{"compound": "cubic CdSc₃N", "space_group": "Pm-3m, cubic", "method": "hybrid DFT (HSE06)", "formation energy [eV per atom]": -1.10}